First-principles data

Q: What does HSE06 on r2SCAN geometries give for an O atom (bonded to 3 In and 1 Zn; 2.64 Å from the defect) at an O vacancy holding one H (charge +1; as H on metal; the missing O was bonded to 3 In; nearest metals In at 2.0 Å, In at 2.2 Å, In at 2.3 Å, Ga at 3.2 Å and Zn at 3.6 Å) in low-density a-InGaZnO₄ (ρ = 4.75 g/cm³) (remark: such values missed their lab check; a learned potential made the glass)?
A: The ¹⁷O quadrupole coupling constant (C_Q) is -1.98 MHz.